Formula	Case	Method	Remark	Difference in gas-referenced transition-state energy between the covered and clean surfaces (covered − clean) [eV]
bond-breaking step Ir(CH2CHCH2)(CO)3* → Ir(CH2CHCH)(CO)3* + hydrogen adatom on iridium (111) with a preadsorbed NH density of 5.6 nm⁻²	surface cell area 1.61 nm²	optB88-vdW//rev-vdW-DF2	the same calculation in rev-vdW-DF2 missed its lab check on clean surfaces' barriers; the layer has a lower arrangement that the search missed; the barrier may be far too high, as the path may not begin at the reactant's lowest pose; the layer rearranges into a higher form than its reference, and a lower one may exist; the search may have missed a lower arrangement of the layer; the clean surface was searched harder than the layer	1.10
reaction H2* → 2 H* on Ru/Si-terminated CsCl-type RuSi(110) precovered with 14.4 Si per nm²	surface cell area 0.97 nm²	r²SCAN+rVV10//rev-vdW-DF2	the same calculation in rev-vdW-DF2 missed its lab check on clean surfaces' barriers; it binds differently on the clean surface	1.15
the reaction Ta(CH3)3Cl2* → Ta(CH2)(CH3)2Cl2* + H* on Si-terminated TaSi2(10-12) precovered with 3.9 N(CH3)2 per nm²	1.53 nm² cell	rev-vdW-DF2	this method missed its lab check on clean surfaces' barriers; the surface itself rearranges; the layer rearranges into a higher form than its reference, and a lower one may exist; getting through the layer probably has a higher barrier; it binds differently on the clean surface	1.93
the reaction Rh(EtCp)(chd)* → Rh(cyclo[CH2CHCHCHCHCH])(EtCp)* + H* on Rh(211) precovered with 7.3 CO per nm²	1.78 nm² cell, chd: 1,3-cyclohexadiene	rev-vdW-DF2	this method missed its lab check on clean surfaces' barriers; the barrier may be far too high, as the path may not begin at the reactant's lowest pose; the barrier may be too low, as DFT didn't follow the whole path; it binds differently on the clean surface	2.12
reaction Ti(N(CH3)2)2Cl2* → Ti(CH3NCH2)(N(CH3)2)Cl2* + H* on Al-terminated Al3Ti(110) precovered with 7.1 CH3 per nm²	surface cell area 1.4 nm²	RPBE//rev-vdW-DF2	the layer has a lower arrangement that the search missed; the program warned about an electronic state; the search may have missed a lower arrangement of the layer; the layer is metastable; it binds differently on the clean surface	1.75
step Mo(acac)3* → Mo(CH3C(O)CC(CH3)O)(acac)2* + H* on the (110) face of molybdenum precovered by 11.4 Si atoms per nm²	1.75 nm² cell, acac: acetylacetonate	RPBE//rev-vdW-DF2	the clean surface was searched harder than the layer; it binds differently on the clean surface	3.11
SiH2I–I bond-breaking step SiH2I2* → SiH2I* + I* on Si-terminated t-MoSi2(112) with 1.8 C6H6 nm⁻² preadsorbed	surface cell area 1.65 nm²	optB88-vdW//rev-vdW-DF2	the same calculation in rev-vdW-DF2 missed its lab check on clean surfaces' barriers; the clean surface's cell may differ in width	0.00
SiCl4* → SiCl3* + Cl* on CoSi(100) (Co/Si-terminated) with 1.3 nm⁻² of preadsorbed N,N'-diisopropylacetamidinate	1.56 nm² cell, iPr-amd: N,N'-diisopropylacetamidinate	RPBE//rev-vdW-DF2	DFT didn't follow the whole path; the clean surface's cell may differ in width	0.91